Calculated properties

Calculations on yttrium polyphosphate (YP3O9) (Cc) with DFT (r2SCAN) (remark: signs depend on the cell's orientation) yield a r51 of 0.18 pm/V, a r53 of 0.17 pm/V, a r62 of 0.12 pm/V and a r31 of 0.01 pm/V.
With DFT (r2SCAN), we obtain for Ca4Zn3F14 (P-62m) (remark: signs depend on the cell's orientation) a r11 of -1.55 pm/V.